Calculated properties

| compound | symmetry | method | ρ [g/cm³] | decomposition energy ΔEd (compound minus competing phases) [meV/atom] | DOS at EF [per eV per atom] |
|---|---|---|---|---|---|
| tetragonal Tm₂Pt₄CdIn | No. 123 | PBE | 14.58 | 32 | 0.46 |